An O atom (bonded to 2 In and 2 Zn; 2.89 Å from the defect) at an O vacancy (charge 0; the missing O was bonded to 2 In, 1 Ga and 1 Zn; nearest metals Zn at 1.8 Å, Ga at 1.9 Å, In at 2.6 Å, In at 2.6 Å and Ga at 3.3 Å) in low-density amorphous InGaZnO₄ (4.75 g/cm³) was studied in r²SCAN (remark: not checked against measurements; a learned potential made the glass; with the core hole its sign may differ), where its O 1s binding energy shift in the initial-state approximation, relative to the O mean in the pristine film equals -0.35 eV and its initial-state ΔBE(O 1s) vs. the same atom without the defect equals 0.16 eV.